compound & symmetry & case & theory & remark & result \\
\hline
Nb2V2B3 & C2/m & - & r2SCAN & - & electronic density of states near the Fermi level (within about 0.4 eV) 0.416 states/eV per atom; G_VRH 127.1 GPa; VRH Young's modulus 312.1 GPa; νH 0.228; polycrystalline P-wave velocity 7.638 km/s; vt (polycrystal) 4.535 km/s \\
Mn3N(11-20) surface & P-6m2, hexagonal & t_film = 3.8 Å & r2SCAN & doubtful & mean nearest-neighbor separation 2.034 Å; slab thickness d between the centres of the outermost atoms 2.946 Å; minimum interatomic distance 1.893 Å \\
TiGaAlO5 & Cmc21, orthorhombic & - & r²SCAN-L & - & theoretical band gap 3.21 eV \\
GaPtBa2(11-20) surface & R3m, rhombohedral & t_film = 9.0 Å & r2SCAN & - & workfunction 2.53 eV \\
AlNiSc2 & - & thin (110)-oriented layer, around 9 angstroms thick, outermost aluminum swapped out for indium & vdW-DF3-opt1 & - & electronic density of states near the Fermi level (within about 0.2 eV) 0.803 states/eV per atom \\
Y2MgF8(001) surface & C2/m, monoclinic & t_film = 12.9 Å & r²SCAN+D3(BJ)+SOC & - & E_vac − E_VBM 8.33 eV \\
WHfO4(110) surface & I41md, tetragonal & t_film = 9.6 Å & PBEsol & - & electron affinity (EA) 4.34 eV \\
ordered GaTe0.25S0.75 & Cm, monoclinic & point defect Se_Te, 1 out of 4 & rVV10 & - & theoretical maximum gap around the Fermi energy 0.685 eV; theoretical ε(lowest unoccupied) − ε(highest occupied) 0.685 eV \\
ordered Mg0.75Cd0.25F2 & Cmmm, orthorhombic & neutral point defect v_F (next to 3 Mg), cell size N_atoms = 24 & PBEsol & - & average outward displacement of the defect's nearest neighbors 0.264 Å; largest host-atom relaxation distance 0.293 Å \\
TaCs2Cl4I2 & I4/mmm, tetragonal & - & r²SCAN+SOC & - & formation energy per atom -1.71 eV atom⁻¹ \\
Sc3Ru2Pt & P4/mmm & (101) surface, 12.2 Å film & HSEsol & - & workfunction 3.35 eV \\
ordered Mg0.2Zn0.8S0.8Te0.2(11-20) surface & R3m, rhombohedral & t_film = 5.9 Å & HSE06 & - & electron affinity (EA) 3.05 eV \\
GaRuMg2(10-10) surface & P63/mmc, hexagonal & t_film = 7.5 Å & r2SCAN & - & workfunction 3.45 eV \\
GaZnTa4C2 & P-6m2, hexagonal & - & r2SCAN & - & unit cell dimension a 3.111 Å; unit cell dimension c 13.57 Å; mass per unit volume 12.89 g/cc; mean nearest-neighbor separation 2.330 Å; minimum interatomic distance 2.159 Å \\
Zn2ZrSc(010) surface & Cmcm, orthorhombic & t_film = 9.3 Å & LDA & doubtful: it includes the strain energy of another functional's geometry & surface energy 1.71 J m⁻² \\
ordered Ga0.5Al0.5As0.5Sb0.5(010) surface & Pmm2, orthorhombic & t_film = 14.6 Å & HISS & - & electron affinity (EA) 4.06 eV \\